Computed values

HSE06 predicts that an O atom in an interstitial position near the boundary between orthorhombic Hf0.5Zr0.5O2(100) and amorphous SiO2 (3.0 Å into the orthorhombic Hf0.5Zr0.5O2 from interface 2, bonded to 1 Hf + 2 Zr at charge +1, bonded to 1 Hf + 2 Zr at charge -2) (remark: one site in one model; the defect moves or rebonds away from this site; its depth differs with its charge) has a net magnetic moment (spin only) in charge state -1 of 1 μ_B, a shortest bond length of the O atom, to Zr, charge state -1 of 1.995 Å, an intrinsic atomic orbital (IAO) partial charge of O in charge state -1 of -0.78 e and a largest atomic Hirshfeld spin population, on O, charge state -1 of 0.60 μ_B.
r2SCAN predicts that diffusion of the pair of substitutional Sb and a vacancy on Si sites along the (131) twin boundary in C54 TiSi2 (with a the shortest axis and c the longest) (remark: not checked against measurements) has a [10-1] migration barrier of 1.80 eV, a migration energy barrier for the in-plane direction perpendicular to [10-1] of 2.11 eV, a lowest-direction migration energy relative to bulk of 0.91 eV and a migration barrier in the easiest direction minus the bulk's, plus the segregation energy of -0.45 eV.
DD-PBE0 on HSE06 geometries predicts that the Lu–Cu complex (Lu_Hf–Cu_i) in monoclinic hafnium oxide (charge +1, spin 1/2, about C1 symmetry, nucleus: O with 1 Cu at 1.91 Å and 3 Hf at 2.13 to 2.19 Å, 1.91 Å from the atom with the most spin) has an isotropic ¹⁷O hyperfine constant A_iso of -32.4 MHz, a ¹⁷O anisotropic HFCC A_aniso (A∥ = A_iso + 2A_aniso) of -17.1 MHz, an e²qQ/h for ¹⁷O of -3.25 MHz and a net spin within the atom's Voronoi cell of 0.094 electrons.
HISS gives a Si dangling bond (backed by two Si and one O) near the interface of Al2O3 on Si(001) (0.6 Å into the Si from interface 1, the upper (001) face of Si against Al2O3, total charge 0, reaction: Si• + H2 → Si-H + H) (remark: one path at one site in one model; may include a change elsewhere in the stack; the same calculation in HSE06 missed its lab check) a reaction energy from isolated reactants to isolated products of 1.00 eV.
LAK on r2SCAN geometries gives an O atom (bonded to 4 In; 2.38 Å from the defect) at an O vacancy (charge +2; the missing O was bonded to 4 In; nearest metals In at 2.2 Å, In at 2.3 Å, In at 2.3 Å, In at 2.5 Å and In at 3.6 Å) in amorphous In-Ga-O with In:Ga = 2:1 (remark: such values missed their lab check; a learned potential made the glass) a ¹⁷O quadrupole coupling constant (C_Q) of -1.76 MHz.
HSE06 gives Ga on Al's site near the interface of amorphous Al2O3 on amorphous InGa3Zn2O8 (2.0 Å into the amorphous Al2O3 from interface 2, at a site bonded to 4 O) (remark: one site in one model) a net magnetic moment (spin only) in charge state 0 of 0.00 μ_B, a shortest bond length of the Ga atom, to O, charge state 0 of 1.759 Å and an intrinsic atomic orbital (IAO) partial charge of Ga in charge state 0 of 1.16 e.
HSE06 gives a near-interface Si dangling bond with three N back-bonds at Si3N4/GaN(1-100) (4.5 Å into the amorphous Si3N4 from interface 1) (remark: one site in one model; a metastable level; this method missed its lab check) a Fermi level position above the GaN VBM where the stable charge state changes between 0 and -1 of 3.21 eV, a thermodynamic transition level (0/-1), energy below the conduction band edge of GaN of 0.00 eV, a (0/-1) charge transition level above the VBM of amorphous Si3N4 of 2.45 eV and a (0/-1) charge transition level below the CBM of amorphous Si3N4 of 2.00 eV.
ωB97X-D3(BJ) predicts that the gas-phase ligand exchange ScHBr2 + BH3 → ScH2Br + BH2Br has a 298 K reaction entropy at 1 bar of 13.3 J/(mol K) and a zero-point vibrational energy contribution to the heat of reaction of -4.7 kJ mol⁻¹.
r2SCAN predicts that an ordered alloy with Al on 1 of 8 Ga sites in GaAs (space group F-43m) (neutral Ga7AlAs8 cell of symmetry F-43m, in shear on (111) along [11-2], other stresses relaxed) has a true stress in shear at 21% strain of 5.45 GPa, a true stress in shear at 24.5% strain of 5.89 GPa, a true stress in shear at 28% strain of 6.17 GPa, a true stress in shear at 31.5% strain of 6.34 GPa, a true stress in shear at 35% strain of 6.34 GPa and a true stress in shear at 38.5% strain of 6.34 GPa.
transition-state theory with Eckart tunneling on PBE0-D3(BJ)//ωB97X-D3(BJ) predicts that the gas-phase ligand exchange Ti(CH3)2I2 + Al(CH3)3 → Ti(CH3)3I + Al(CH3)2I (remark: not checked against measurements; a lower saddle may exist; part of the path wasn't followed, so the barrier may be higher) has a log10 of the high-pressure-limit rate constant (cm³ molecule⁻¹ s⁻¹) at 100 °C of -18.3, a log10 of the high-pressure-limit rate constant (cm³ molecule⁻¹ s⁻¹) at 200 °C of -17.7, a log10 of the high-pressure-limit rate constant (cm³ molecule⁻¹ s⁻¹) at 300 °C of -17.3 and a log10 of the high-pressure-limit rate constant (cm³ molecule⁻¹ s⁻¹) at 400 °C of -17.0.
r2SCAN+rVV10 predicts that an O atom (in CH3O3S; bonded to S, and to Ti of the surface; one of 2 alike) of the adsorbed product of the step OH* + MeSO3H → O3SMe* + H2O on hydroxylated anatase TiO2(001) surface (4.7 terminal OH/nm²) (coverage 0.78 per nm²) (remark: the real surface's full reconstruction is left out; the product may have lower forms) has an O-S bond distance of 1.50 Å, an O–Ti bond length to the surface of 2.02 Å and a vertical distance above the highest heavy atom of the adsorbate-free surface of 0.4 Å.
r2SCAN ΔSCF on r2SCAN+rVV10 geometries gives a Ti atom (in Cl3Ti; bonded to 3 Cl, and to O of the surface) of the adsorbed product of the step O-H* + TiCl4 → O-TiCl3* + HCl on Si0.5Ge0.5(100) with Si–OH and Ge–H on every dimer, alternating sides along the dimer row (coverage 0.82 per nm²) (remark: not checked against measurements; one random arrangement of the alloy; the product may have lower forms; less sure for a transition metal in a compound) an initial-state component of the Ti 2p3/2 binding energy shift with respect to Ti coordinated by 4 Cl atoms in gaseous TiCl4 of -0.80 eV.
r2SCAN predicts that one Cl atom replacing one O atom in a-InGaZnO4 (at an O site originally bonded to Ga at 1.86 Å, Zn at 1.97 Å, In at 2.21 Å) (remark: a learned potential made the glass; not checked against measurements; one site in one model; one of its charges may have a lower form; includes a lasting rearrangement of the glass; in a larger cell the conduction band may take its electrons) has a (+1/-1) level's depth below the conduction band minimum of -0.84 eV.
optB88-vdW//rev-vdW-DF2 predicts that the reaction cyclo[C(CC)CCHCHCH]* → CCHCHCHCCC* on Al/Ru-terminated RuAl(110) (remark: not checked against measurements) has a surface reaction energy ΔE, each adsorbate in its own cell of -0.01 eV.
PBE0-D3(BJ)//ωB97X-D3(BJ) predicts that the gas-phase dissociative electron attachment e⁻ + LaCp2(SiH3) → LaCp2 + SiH3⁻ (remark: not checked against measurements) has a 0 K thermochemical limit for the reaction of 1.22 eV.
RPBE//r2SCAN+rVV10 gives the reaction O-SiHCl2* + H2O → O-SiCl2(OH)* + H2 (co-reactant's ligand exchange; following O-H* + SiHCl3 → O-SiHCl2* + HCl; the grafted Si is bonded to one O of the surface) on α-cristobalite SiO2(101) surface with 4.9 single silanol groups/nm² (1.63 nm² cell) (remark: not checked against measurements) an adsorption energy prior to reaction (negative values indicate binding) of -0.37 eV, a final-state energy with the by-product desorbed, referenced to the isolated reactants of -0.88 eV, a final-state energy with the by-product desorbed, referenced to the isolated reactants (best site found) of -0.94 eV, an E(adsorbed products before desorption) − E(separated reactants) of -0.87 eV and a ΔE for desorption of the volatile product of -0.01 eV.
LAK on r2SCAN geometries predicts that a Ga atom (bonded to 4 O at 1.81 to 1.87 Å) in amorphous Ga-Zn-O with Ga:Zn = 1:2 (defect-free, quenched sample 3) (remark: such values missed their lab check; a learned potential made the glass) has a C_Q (e²qQ/h) of ⁷¹Ga of -14.6 MHz.
LAK on r2SCAN geometries gives S-substituted AlSb (F-43m, 1.56% S occupancy on the Sb site, 2.7×10²⁰ cm⁻³) (periodic array of neutral dopants, at the undoped r2SCAN+rVV10 lattice, no spin-orbit coupling) (remark: not checked against measurements; its carriers are neither clearly free nor bound; the conduction band edge is ill-defined) a doping-induced energy shift of the bottom level of the split CB edge manifold of -0.149 eV, a spectral weight carried by the lowest level arising from the conduction-band-edge splitting of 26 %, a ΔE of the second-lowest split CBM level (doped minus undoped) of 0.034 eV and a Bloch spectral weight of the next-to-lowest level of the split CB edge of 71 %.
HSE06 ΔSCF on r2SCAN+rVV10 geometries gives a surface Zn atom (bonded to 4 O; 1.3 Å below the adsorbate-free surface's top heavy atom; Zn-O 1.97 to 2.08 Å; one of 2 alike) beside reacted SiH4 (split into SiH3 (on O) and H (on Zn)) on hydroxylated wurtzite ZnO(0001), with 5.6 bridging OH per nm² (coverage 0.92 per nm²) (remark: its lab check passed, but had no case like this; the slab has an unscreened polarization field; the slab's own field lowers the top's lines by roughly 0.2 eV against the substrate's; other products may be lower) a Zn 2p3/2 binding energy shift relative to the substrate peak of 0.65 eV.
r2SCAN predicts that interstitial Pt in CuAu-ordered GaAlAs2 (space group P-4m2) (an ordered alloy) (remark: the spin is unsure; a lower state may be missing) has a number of unpaired electrons in the +1 charge state of 1, a number of unpaired electrons in the 0 charge state of 0.0 and a local magnetic moment on the Pt atom in charge state +1, within its PAW sphere of 0.14 μ_B.
r2SCAN on r2SCAN+rVV10 geometries gives the reaction P-O + CH3OH → P-OCH3 + H-O of one molecule with one P-O bond in phosphosilicate glass with one P to eight Si (modelled as Si32P4O74) (at one 1.58 Å bond picked as typical, with the attacked P bonded to 4 O, and the leaving O to 2 P at an angle of 132° to the bond) (remark: not checked against measurements; the glass is a bond-switching model) an initial-state energy (molecule next to the bond) referenced to the free gas and the bare glass of 0.05 eV.
r2SCAN+rVV10 predicts that one Kr atom in amorphous phase of Ga2O3 (at one cell's bottleneck, in a ring of 6 Ga and 6 O atoms, centred 1.96 Å from the nearest atom of the undisturbed glass, closest contact Kr to O 2.52 Å) (remark: a learned potential made the glass; bonds of the glass change; the barrier is only a lower bound for its path; a lower path may be missing) has a diffusion jump length λ of 1.9 Å, a largest net host-atom displacement for the hop across the barrier of 1.9 Å, a barrier height of that single hop above the higher of its two minima, at coarser numerical settings of 0.12 eV and a single-hop migration barrier from the deeper site (coarser settings) of 1.36 eV.
r2SCAN with a full core hole predicts that an O atom (neighbours Zn at 1.96 Å (which has 4 O), In at 2.13 Å (5 O), In at 2.20 Å (6 O), Zn at 2.23 Å (5 O)) in amorphous In-Zn-O with In:Zn = 1:5 (defect-free, quenched sample 5, 1 eV broadening, energy scale calibrated to ZnO's measured peak) (remark: not checked against measurements; a learned potential made the glass) has a σ_peak (O K-edge absorption, 1st of 3 peaks) of 0.96 Mb, a σ_peak (O K-edge, 2nd of 3 peaks) of 0.73 Mb and a σ_abs at the 3rd of 3 O K-edge peaks of 0.38 Mb.
ωB97M-V/SMD//B3LYP-D4 gives the aqueous cleavage of the Si-N bond of Si(OSi(OH)3)(OH)2-NHSiH3 (a cluster model of nitride with silica on it) by HF2⁻ with NH4⁺ (3 further explicit waters, etchant at 1 mol/L, its parts already together, associative path) (remark: this method missed its lab check; ωB97M-V's Si-N barriers are far below those from measured etch rates) a Gibbs free energy barrier at 25 °C (largest rise from the reactants or any preceding minimum) of 43.0 kJ mol⁻¹ and a log10 of the pseudo-first-order Eyring rate constant per bond in s⁻¹ at 25 °C and 1 mol/L preassociated etchant of 5.3.
harmonic transition-state theory on RPBE//rev-vdW-DF2 gives *CH3CCH3 → *CH3CCH2 + *H on NiAl(100) (Al-terminated) a log10 k_fwd (s⁻¹) at 200 °C of 3.2, a log10 k_fwd (s⁻¹) at 300 °C of 5.0, a log10 k_fwd (s⁻¹) at 400 °C of 6.2 and a log10 of the site-normalized backward rate constant in s⁻¹ at unit coverages, 300 °C of 1.9.
r2SCAN+rVV10 gives a zero-bias MIM junction of FE Hf0.5Zr0.5O2(001) (Pca2_1) with W(110) on both sides (10 cation planes thick, ordered alloy, bcc W strained to fit the film, abrupt single-domain model, polarization counted from cubic fluorite) (remark: not checked against measurements) an internal electric field along the film normal (positive along the polarization) of 2.2 MV/cm.
TASK on r2SCAN geometries gives wurtzite CdS, space group P6₃mc (No. 186), doped with Cl at 2.78% of the S sites (5.5×10^20 cm^-3) (periodic array of neutral dopants, at the undoped r2SCAN+rVV10 lattice, no spin-orbit coupling) (remark: the same calculation in HSE06 missed its lab check) an electron optical mass parallel to c for the rigid-band host at equal carrier concentration of 0.366 m_e and an optical effective mass for E ⊥ c (pure host, rigid bands, equal electron count) of 0.413 m_e.
rev-vdW-DF2 gives the reaction CH3CNHCH2* → CH3CNHCH* + H* on Co/Si-terminated CoSi2(110) (remark: this method missed its lab check) a forward activation barrier from the adsorbed reactant of 0.72 eV.
harmonic transition-state theory on rev-vdW-DF2 gives the dissociation step *COH → *OH + *C on the (0001) facet of Ti5Si3 terminated by both Si and Ti (remark: this method missed its lab check on barriers; the program warned about an electronic state; an adsorbed atom has sunk below the surface) a log10 of the site-normalized backward rate constant in s⁻¹ at unit coverages, 300 °C of -31.5.
HSE06 on r2SCAN geometries gives the Fd-3m germanium host with zinc impurities at 3.12% occupancy of the Ge site (1.4×10²¹ cm⁻³) (periodic array of neutral dopants, at the undoped r2SCAN lattice, no spin-orbit coupling, conduction band edge taken at L) (remark: not checked against measurements) a shift of the valence band maximum on doping, referenced to the host atomic cores of 0.355 eV, a spectral weight retained by the valence band edge of 89 %, a Zn contribution to the valence band maximum of 5.1 %, a doping-induced conduction band edge shift (aligned at the host cores) of 0.155 eV, a retained spectral weight at the conduction band minimum (CBM) of 93 % and a percentage contribution of zinc to the conduction band minimum (CBM) of 1.3 %.
transition-state theory on rev-vdW-DF2//r2SCAN+rVV10 gives the reaction O-H* + ZnEt2 → O-ZnEt* + C2H6 (first ligand exchange) on chlorine-treated α-Al2O3(0001) carrying 5.1 terminal Cl/nm² and 5.1 bridging OH/nm² (1.37 nm² cell) (remark: r2SCAN+rVV10 missed its lab check on barriers; a lower path may exist) a base-10 logarithm of the rate constant (s⁻¹) at 100 °C, with the adsorbed state as the initial state of 4.7, a base-10 logarithm of the rate constant (s⁻¹) at 200 °C, with the adsorbed state as the initial state of 6.5, a base-10 logarithm of the rate constant (s⁻¹) at 300 °C, with the adsorbed state as the initial state of 7.6 and a base-10 logarithm of the rate constant (s⁻¹) at 400 °C, with the adsorbed state as the initial state of 8.4.
r2SCAN+rVV10 predicts that the reaction SiCl3* → SiCl2* + Cl* (further dissociation; following Si2Cl6 → SiCl3* + SiCl3*; the grafted Si is bonded to one Ge of the surface; SiCl3 = trichlorosilyl) on bare p(2×2) reconstruction of Ge(100), dimers buckled (1.28 nm² cell) (remark: the saddle may be that of another motion) has a TS distance between the Cl and Ge atoms that become bonded of 2.22 Å, a TS distance between the Si and Ge atoms that become bonded of 3.91 Å, a d(Si–Cl) at the TS (bond cleaved) of 4.20 Å and a lower-bound estimate of the transition structure's imaginary frequency of 28 cm-1.